Computed values

r²SCAN gives Na2WO4 (sodium tungstate) (Cmcm) a density of 4.65 g/cm³, an energy above competing phases of 45 meV/atom and a cohesive energy of 5.36 eV/atom.
PBE gives a (110)-oriented surface of L21 Ni2ZrGa (spin-unpolarized) a surface energy of 1.53 J/m².
HSE06 gives Li2Ce4N4S3 (R-3m) a calculated least direct gap of 2.20 eV.
r2SCAN+rVV10 gives a (001)-oriented surface of Zr2VAs2 (P4/nmm) a surface energy of 0.70 J/m².